{"compound": "tavorite LiFeSO4F", "space_group": "P-1", "system": "neutral S vacancy, 32-atom cell", "method": "PBEsol", "remark": "doubtful: a reported test of magnetic order or of stability may not show what is said of it", "net spin magnetisation per cell [μ_B]": 0.000, "largest local magnetic moment (spin contribution) [μ_B]": 3.685}
{"compound": "NiMoF6", "space_group": "R-3", "system": "neutral Mo-on-Ni antisite, 32-atom cell", "method": "TASK", "net spin magnetisation per cell [μ_B]": 0.000, "largest local magnetic moment (spin contribution) [μ_B]": 2.661}
{"compound": "InGaAlN3", "space_group": "P63mc", "system": "neutral N vacancy (next to 1 Ga and 3 In), 48-atom cell", "method": "r2SCAN+D3(BJ)", "remark": "doubtful", "net spin magnetisation per cell [μ_B]": 0.375, "largest local magnetic moment (spin contribution) [μ_B]": 0.020}
{"compound": "In2GaAl4P7", "space_group": "Cm", "system": "neutral In-site vacancy (VIn) (site 1 of 2), cell size N_atoms = 28", "method": "PBEsol", "remark": "doubtful", "net spin magnetisation per cell [μ_B]": 1.034}
{"compound": "NiAsO2", "space_group": "P1", "system": "neutral Ni-site vacancy (VNi) (next to 3 As and 2 O), cell size N_atoms = 32", "method": "r²SCAN", "remark": "not the ground state", "net spin magnetisation per cell [μ_B]": 7.992, "largest local magnetic moment (spin contribution) [μ_B]": 1.606}
{"compound": "RbCrC2O6", "space_group": "R-3", "system": "neutral C-site vacancy (VC), cell size N_atoms = 40", "method": "TASK", "net spin magnetisation per cell [μ_B]": 8, "largest local magnetic moment (spin contribution) [μ_B]": 3.075}
{"compound": "Fr4TeO5", "space_group": "I4", "system": "Nb-for-Te substitution (NbTe), on 1 of 4 sublattice sites", "method": "DD-RSH-CAM", "net spin magnetisation per cell [μ_B]": 1}
{"compound": "Na3NpO4", "space_group": "Fmmm", "method": "HISS", "net spin magnetisation per cell [μ_B]": 8, "largest local magnetic moment (spin contribution) [μ_B]": 1.783}
{"compound": "MnTiF6", "space_group": "Fm-3m", "system": "neutral Ti-site vacancy (VTi), cell size N_atoms = 32", "method": "r²SCAN", "net spin magnetisation per cell [μ_B]": 16, "largest local magnetic moment (spin contribution) [μ_B]": 4.138}
{"compound": "PbBiO2F", "space_group": "P21/m", "system": "neutral F-site vacancy (VF), cell size N_atoms = 30", "method": "PBEsol", "remark": "doubtful", "net spin magnetisation per cell [μ_B]": 0.333, "largest local magnetic moment (spin contribution) [μ_B]": 0.022}
{"compound": "Sr2SnO4", "space_group": "P42/ncm", "system": "Cd-for-Sn substitution (CdSn), on 1 of 4 sublattice sites", "method": "r²SCAN", "remark": "doubtful: the moment doesn't fit the electron count, so bands are partly filled on this k-mesh", "net spin magnetisation per cell [μ_B]": 1.875, "largest local magnetic moment (spin contribution) [μ_B]": 0.322}
{"compound": "A-type Y2O3", "space_group": "P-3m1", "system": "Ti substituting for Y, 1 in 18", "method": "PBEsol", "net spin magnetisation per cell [μ_B]": 1, "largest local magnetic moment (spin contribution) [μ_B]": 0.694}
{"compound": "paraelectric alpha-K2ZnBr4", "system": "Cu-for-Zn substitution (CuZn), 25% Cu-doped", "method": "PBEsol", "net spin magnetisation per cell [μ_B]": 1, "largest local magnetic moment (spin contribution) [μ_B]": 0.414}
{"compound": "2H-CuAlO2", "system": "Ta-for-Cu substitution (TaCu), 25% Ta-doped", "method": "r2SCAN+rVV10", "remark": "doubtful", "net spin magnetisation per cell [μ_B]": 0.381}
{"compound": "tetragonal SiS2", "system": "Fe-for-Si substitution (FeSi), 6.25% Fe-doped", "method": "vdW-DF2", "net spin magnetisation per cell [μ_B]": 4, "largest local magnetic moment (spin contribution) [μ_B]": 2.828}
{"compound": "Ba2V2O7", "space_group": "P-1", "system": "Ti-for-vanadium substitution (Ti(V)) (5-fold site), on 1 of 8 sublattice sites", "method": "BLYP", "net spin magnetisation per cell [μ_B]": 1, "largest local magnetic moment (spin contribution) [μ_B]": 0.639}